Calculated properties

- V₂Sn (Cmcm), with the lattice vectors of V₂Al: DFT-HSE06 average DOS within approximately ±0.2 eV of the Fermi level 0.400 states/eV per atom
- Cd4SnSe2Te3 (R-3m): DFT-r2SCAN (remark: doubtful) average DOS within approximately ±0.2 eV of the Fermi level 0.212 states/eV per atom
- Fe₃Ni₂ (P4/mmm): DFT-PBEsol average DOS within approximately ±0.2 eV of the Fermi level 0.708 states/eV per atom, spin polarisation in the vicinity of the Fermi level -18.61 %, largest single-site spin moment (m_max) 2.488 Bohr magnetons, magnetocrystalline anisotropy K per atom (K > 0 for an easy axis) 0.048 meV per atom, magneto-crystalline anisotropy energy (MAE) per volume (positive values favour an easy axis) 0.713 MJ/m³, orbital magnetic moment of the most magnetic element 0.051 Bohr magnetons [observed: Fe0.6Ni0.4 (alloy, Fm-3m): ordered moment 2.44 μB (polycrystal, for Fe, 298 K, disordered, neutron scattering); Ni0.4Fe0.6 (alloy, Fm-3m): magnetic anisotropy constant 0.001 MJ/m³ (single crystal, 298 K, nominal composition)]
- RuCu₄Al₂ (I4mm): BEEF-vdW average DOS within approximately ±0.2 eV of the Fermi level 0.794 states/eV per atom
- IrSb (Fm-3m): DFT (LDA) average DOS within approximately ±0.2 eV of the Fermi level 0.532 states/eV per atom, Fermi velocity averaged over the Fermi surface 7.518 10⁵ m/s, total-energy difference E − E_P63/mmc 399.7 meV per atom
- Ru₄Cu (I4/m), [100]–[001] shear strain: +3.6%: DFT (LDA) average DOS within approximately ±0.2 eV of the Fermi level 1.254 states/eV per atom
- Ag₈Cu (C2/m), +4.5% (100) biaxial strain: DFT-r2SCAN average DOS within approximately ±0.2 eV of the Fermi level 0.260 states/eV per atom, strain energy E_s 30.07 meV per atom, average in-plane stress (tensile positive) 5.913 GPa
- MgMnZn (P4/nmm): DFT (LDA) average DOS within approximately ±0.2 eV of the Fermi level 0.611 states/eV per atom